Formula	Case	Method	Remark	H − H(separated reactants) at 298 K [kJ mol⁻¹]
reactant complex of the gas-phase reaction Ta(N(CH3)2)5 + SiH3OH → Ta(N(CH3)2)4(OSiH3) + HN(CH3)2	singlet; second reactant: a molecular model of a lone silanol, in its smallest model; surface modeled: silica	r²SCAN-D4//ωB97X-D3(BJ)	not checked against measurements	-24.4